Simulation summary

Formula & System & Theory & Remark & Energy of the final state relative to the neutral passivated site alone and a hole at the valence edge of Si0.5Ge0.5 [eV] \\
\hline
Si₂Ge-back-bonded Ge dangling bond near the interface of SiO$_{2}$ with strain-free Si$_{0.5}$Ge$_{0.5}$(001) & 0.9 Å into the Si0.5Ge0.5 from interface 1, total charge +1, reaction: Ge-H → bare Ge + H in a nearby bond & HISS & one path at one site in one model; the products have a lower arrangement; the same calculation in HSE06 missed its lab check & 2.14 \\